Relaxed structures from a DFT study of these cases:
- Ir in place of one N atom in the top plane of the TiN(100) surface
- Ir in place of one N atom 2.1 Å below the TiN(100) surface
- Ir in place of one N atom 4.3 Å below the TiN(100) surface

They can include metastable forms, forms that only their symmetry keeps from distorting, and reference structures, such as a clean host or a free molecule. Many lattices were held, and may come from another functional. Learned potentials proposed many of the starting structures, and made any amorphous part.

A slab (1 Ir, 47 N and 48 Ti atoms), relaxed in rev-vdW-DF2 with the first 32 atoms held:
96
Lattice="8.4645 0 0 0 8.4645 0 0 0 24.1" pbc="T T F"
N 0 0 5.5
Ti 2.116 0 5.5
N 4.232 0 5.5
Ti 6.348 0 5.5
Ti 0 2.116 5.5
N 2.116 2.116 5.5
Ti 4.232 2.116 5.5
N 6.348 2.116 5.5
N 0 4.232 5.5
Ti 2.116 4.232 5.5
N 4.232 4.232 5.5
Ti 6.348 4.232 5.5
Ti 0 6.348 5.5
N 2.116 6.348 5.5
Ti 4.232 6.348 5.5
N 6.348 6.348 5.5
Ti 0 0 7.616
N 2.116 0 7.616
Ti 4.232 0 7.616
N 6.348 0 7.616
N 0 2.116 7.616
Ti 2.116 2.116 7.616
N 4.232 2.116 7.616
Ti 6.348 2.116 7.616
Ti 0 4.232 7.616
N 2.116 4.232 7.616
Ti 4.232 4.232 7.616
N 6.348 4.232 7.616
N 0 6.348 7.616
Ti 2.116 6.348 7.616
N 4.232 6.348 7.616
Ti 6.348 6.348 7.616
N 0 0.001 9.735
N 4.232 0.001 9.735
Ti 0 2.116 9.719
N 2.117 2.116 9.735
Ti 4.232 2.116 9.714
N 6.348 2.116 9.735
N 0 4.232 9.735
Ti 2.113 4.235 9.724
N 4.232 4.232 9.735
Ti 6.351 4.235 9.724
Ti 0 6.349 9.738
N 2.117 6.349 9.735
Ti 4.232 6.348 9.719
N 6.348 6.349 9.735
Ti 2.113 8.462 9.724
Ti 6.351 8.462 9.724
N 2.116 0 11.814
N 6.348 0 11.814
N 0 2.116 11.811
N 4.232 2.116 11.798
N 2.116 4.232 11.814
N 6.348 4.232 11.814
N 0 6.349 11.838
N 4.232 6.349 11.811
Ti 0 0.008 11.865
Ti 4.232 0.013 11.859
Ti 2.129 2.116 11.859
Ti 6.335 2.116 11.859
Ti 0 4.225 11.865
Ti 4.232 4.219 11.859
Ti 2.124 6.349 11.865
Ti 6.34 6.349 11.865
Ti 0 2.116 13.901
Ti 4.232 2.116 13.886
Ti 2.083 4.266 13.918
Ti 6.381 4.266 13.918
Ti 0 6.349 13.871
Ti 4.232 6.349 13.901
Ti 2.083 8.432 13.918
Ti 6.381 8.432 13.918
N 0 0 13.992
N 4.232 0.006 13.954
N 2.122 2.116 13.954
N 6.342 2.116 13.954
N 0 4.233 13.992
N 4.232 4.226 13.954
N 2.116 6.349 13.992
N 6.349 6.349 13.992
Ti 4.232 0.046 15.92
Ti 2.161 2.116 15.92
Ti 6.303 2.117 15.92
Ti 4.232 4.187 15.92
Ti 0 0.103 15.994
Ti 0 4.13 15.994
Ti 2.219 6.349 15.994
Ti 6.245 6.349 15.994
N 2.135 0.02 16.08
N 6.329 0.02 16.08
N 0 2.116 16.124
N 4.232 2.116 16.099
N 2.135 4.213 16.08
N 6.329 4.213 16.08
N 4.232 6.349 16.124
Ir 0 6.349 17.223

A slab (1 Ir, 47 N and 48 Ti atoms), relaxed in rev-vdW-DF2 with the first 32 atoms held:
96
Lattice="8.4645 0 0 0 8.4645 0 0 0 24.1" pbc="T T F"
N 0 0 5.5
Ti 2.116 0 5.5
N 4.232 0 5.5
Ti 6.348 0 5.5
Ti 0 2.116 5.5
N 2.116 2.116 5.5
Ti 4.232 2.116 5.5
N 6.348 2.116 5.5
N 0 4.232 5.5
Ti 2.116 4.232 5.5
N 4.232 4.232 5.5
Ti 6.348 4.232 5.5
Ti 0 6.348 5.5
N 2.116 6.348 5.5
Ti 4.232 6.348 5.5
N 6.348 6.348 5.5
Ti 0 0 7.616
N 2.116 0 7.616
Ti 4.232 0 7.616
N 6.348 0 7.616
N 0 2.116 7.616
Ti 2.116 2.116 7.616
N 4.232 2.116 7.616
Ti 6.348 2.116 7.616
Ti 0 4.232 7.616
N 2.116 4.232 7.616
Ti 4.232 4.232 7.616
N 6.348 4.232 7.616
N 0 6.348 7.616
Ti 2.116 6.348 7.616
N 4.232 6.348 7.616
Ti 6.348 6.348 7.616
Ti 2.116 0 9.746
N 4.234 0.001 9.74
Ti 6.349 0.011 9.723
N 8.463 0.001 9.739
N 2.116 2.116 9.73
Ti 4.243 2.116 9.723
N 6.348 2.116 9.741
Ti 8.454 2.116 9.723
Ti 2.116 4.232 9.746
N 4.234 4.231 9.74
Ti 6.348 4.222 9.723
N 8.463 4.231 9.74
Ti 0 6.348 9.747
N 2.116 6.348 9.721
Ti 4.232 6.348 9.746
N 6.348 6.348 9.729
N 2.116 0.004 11.827
N 6.348 0.005 11.823
Ti 2.116 2.116 11.826
N 4.237 2.116 11.823
N 8.459 2.116 11.823
N 2.116 4.229 11.827
N 6.348 4.227 11.823
Ti 2.117 6.348 11.781
N 4.236 6.348 11.827
Ti 6.348 6.348 11.826
N 8.461 6.348 11.826
Ti 6.348 2.116 11.875
Ti 0.003 4.235 11.874
Ti 4.229 4.236 11.874
Ti 0.003 8.462 11.874
Ti 4.229 8.461 11.874
Ti 2.115 0.116 13.855
Ti 2.115 4.116 13.855
Ti 4.35 6.349 13.857
Ti 8.349 6.349 13.853
N 4.246 0.014 13.996
Ti 6.348 0.011 13.954
N 8.451 0.014 13.996
N 2.116 2.116 14.018
Ti 4.243 2.116 13.954
N 6.348 2.116 13.995
Ti 8.453 2.116 13.953
N 4.246 4.219 13.996
Ti 6.348 4.221 13.954
N 8.451 4.219 13.996
N 6.35 6.348 14.018
Ir 2.117 6.348 14.771
Ti 6.346 2.116 15.979
Ti 0.057 4.287 16.006
Ti 4.173 4.293 16.005
Ti 0.056 8.41 16.006
Ti 4.174 8.404 16.005
N 6.347 0.016 16.112
Ti 2.117 2.116 16.055
N 4.247 2.116 16.112
N 8.448 2.116 16.112
N 6.347 4.217 16.112
Ti 6.353 6.348 16.055
N 2.114 0.07 16.448
N 2.114 4.162 16.446
N 4.304 6.349 16.44
N 8.394 6.349 16.455
Ti 2.098 6.351 16.994

A slab (1 Ir, 47 N and 48 Ti atoms), relaxed in rev-vdW-DF2 with the first 32 atoms held:
96
Lattice="8.4645 0 0 0 8.4645 0 0 0 24.1" pbc="T T F"
N 0 0 5.5
Ti 2.116 0 5.5
N 4.232 0 5.5
Ti 6.348 0 5.5
Ti 0 2.116 5.5
N 2.116 2.116 5.5
Ti 4.232 2.116 5.5
N 6.348 2.116 5.5
N 0 4.232 5.5
Ti 2.116 4.232 5.5
N 4.232 4.232 5.5
Ti 6.348 4.232 5.5
Ti 0 6.348 5.5
N 2.116 6.348 5.5
Ti 4.232 6.348 5.5
N 6.348 6.348 5.5
Ti 0 0 7.616
N 2.116 0 7.616
Ti 4.232 0 7.616
N 6.348 0 7.616
N 0 2.116 7.616
Ti 2.116 2.116 7.616
N 4.232 2.116 7.616
Ti 6.348 2.116 7.616
Ti 0 4.232 7.616
N 2.116 4.232 7.616
Ti 4.232 4.232 7.616
N 6.348 4.232 7.616
N 0 6.348 7.616
Ti 2.116 6.348 7.616
N 4.232 6.348 7.616
Ti 6.348 6.348 7.616
Ti 4.232 2.116 9.59
Ti 0 2.116 9.691
N 2.094 2.116 9.737
N 6.371 2.116 9.737
N 4.232 4.255 9.737
Ti 0 6.348 9.721
Ti 4.232 6.349 9.691
N 4.232 8.442 9.737
Ti 2.126 0.01 9.76
Ti 6.339 0.01 9.76
N 0 4.236 9.763
Ti 2.126 4.223 9.76
Ti 6.339 4.223 9.76
N 2.113 6.348 9.763
N 6.352 6.349 9.763
N 0 8.461 9.763
N 0 2.116 11.871
Ti 1.927 2.116 11.903
Ir 4.233 2.117 11.95
Ti 6.538 2.116 11.903
Ti 0 4.281 11.92
N 2.094 4.254 11.877
N 6.37 4.254 11.877
Ti 4.232 4.422 11.903
N 0 6.348 11.857
Ti 2.067 6.349 11.92
N 4.232 6.349 11.871
Ti 6.397 6.348 11.92
Ti 4.232 8.275 11.903
Ti 0 8.416 11.92
N 2.095 8.443 11.877
N 6.37 8.443 11.876
Ti 2.156 0.04 13.991
Ti 6.308 0.04 13.991
N 0 4.239 14.049
Ti 2.157 4.192 13.991
Ti 6.308 4.192 13.991
Ti 0 6.348 14
N 2.109 6.348 14.049
N 6.355 6.348 14.049
N 0 8.458 14.049
Ti 0 2.116 14.069
N 2.097 2.116 14.098
N 6.367 2.116 14.098
N 4.232 4.251 14.098
Ti 4.232 6.348 14.069
N 4.232 8.446 14.098
Ti 4.232 2.116 14.328
Ti 0 4.265 16.028
Ti 2.083 6.348 16.028
Ti 6.381 6.348 16.028
Ti 0 8.432 16.028
Ti 2.079 2.116 16.109
Ti 6.386 2.116 16.109
Ti 4.232 4.27 16.109
Ti 4.232 8.427 16.109
N 0 2.116 16.223
N 2.109 4.24 16.216
N 6.356 4.24 16.216
N 0 6.348 16.195
N 4.232 6.348 16.223
N 2.108 8.457 16.216
N 6.356 8.457 16.216
N 4.232 2.116 16.365
